DFT (PBEsol) predicts that neutral P on the As site (site 2 of 3) in Nb$_{3}$As$_{2}$P (Imm2, no. 44) (36-atom cell) has an electronic density of states near the Fermi level (within about 0.4 eV) of 0.267 states/eV per atom.
r2SCAN meta-GGA gives a neutral In-on-Cu antisite (site 2 of 2) in Cu6Zn6In (C2/m) (26-atom cell) an electronic density of states near the Fermi level (within about 0.4 eV) of 0.203 states/eV per atom.
DFT (PBEsol) predicts that a substitutional Mn impurity at the Cu site in TiCu$_{2}$Al (P6$_{3}$/mmc, no. 194) (1 in 16) (remark: doubtful: the average over energy may be far from the value at the Fermi level itself, and can even change the other way) has an electronic density of states near the Fermi level (within about 0.4 eV) of 0.537 states/eV per atom.
DFT-LDA predicts that L12 Pt3Sn (Pm-3m) has an electronic density of states near the Fermi level (within about 0.4 eV) of 0.342 states/eV per atom.
r2SCAN meta-GGA predicts that Zr$_{3}$Ag$_{3}$S$_{8}$ (R-3m, no. 166) has an electronic density of states near the Fermi level (within about 0.4 eV) of 0.279 states/eV per atom.
r2SCAN-L predicts that a neutral Pt vacancy (next to 7 Ag and 5 Pt) in Pt7Ag5 (P2/m) (24-atom cell) has an electronic density of states near the Fermi level (within about 0.4 eV) of 0.811 states/eV per atom.
DFT-LDA predicts that Nb4RuRhAl6 (P-3m1) (remark: doubtful: the average over energy may be far from the value at the Fermi level itself, and can even change the other way) has an electronic density of states near the Fermi level (within about 0.4 eV) of 0.584 states/eV per atom.
HSE06 hybrid DFT gives HfCo$_{4}$Zn$_{8}$ (C2/m, no. 12) an electronic density of states near the Fermi level (within about 0.4 eV) of 0.276 states/eV per atom, a spin polarization ratio near the Fermi energy of 18.41 % and a largest on-site spin moment of 1.823 μB.